Simulation summary

formula, symmetry, functional, result
monoclinic HgFeCl14, C2, r²SCAN+rVV10, "electrons per atom (filled shells, Hg 5d) 9.9; band centre from the valence band top (filled shells, Hg 5d) -5.75 eV; electrons per atom (filled shells, Fe 3d) 6.0; band centre from the valence band top (filled shells, Fe 3d) -3.81 eV; electrons per atom (filled shells, Cl 3p) 5.2; band centre from the valence band top (filled shells, Cl 3p) -2.12 eV"
InTa3O9, Pnma, r2SCAN, "electrons per atom (filled shells, O 2p) 4.9; band centre from the valence band top (filled shells, O 2p) -3.08 eV"